Simulation summary

1. Ba$_{7}$S$_{12}$SrZn$_{4}$ (Pm, no. 6): DFT (PBE) hole mass (harmonic mean over directions) 0.669 m_e, energy of mixing from Sr2ZnS3 and Ba2ZnS3 in the Pnma structure 0.314 meV/atom
2. CGe$_{2}$Pb$_{2}$Sn (P3m1, no. 156), point defect $\mathrm{V_{Sn}}^{0}$, 24-atom host supercell: PW91 density of states within about 0.4 eV of the Fermi level 0.366 states/eV per atom
3. GeSn (F$\bar{4}$3m, no. 216): DFT (LDA) (remark: doubtful) density of states within about 0.2 eV of the Fermi level 0.020 states/eV per atom
4. CdSbSe$_{3}$, point defect $\mathrm{V_{Se}}^{0}$ in a sheet, vs. pure elements, 30 atoms/cell: DFT (LDA) (remark: doubtful) defect formation energy -0.2 eV
5. C$_{4}$Si$_{3}$Ta (Cm, no. 8): GFN1-xTB (tight binding) density of states within about 0.4 eV of the Fermi level 0.491 states/eV per atom
6. (100) O$_{4}$TiV surface (P$\bar{4}$2$_{1}$m, no. 113), 6.8 Å thick film: SevenNet-l3i5 (machine-learned potential) surface energy 0.7 J/m2
7. Mo$_{3}$TaTi$_{2}$ (Cmmm, no. 65): DFT (PBEsol) lattice constant a 3.176 Å, lattice constant b 4.592 Å, lattice constant c 12.96 Å, density 9.920 g/cm³, mean distance to the nearest neighbour 2.666 Å, shortest distance between two atoms 2.640 Å
8. CuScSi (P31m, no. 157): DFT (PBE) density of states within about 0.4 eV of the Fermi level 0.245 states/eV per atom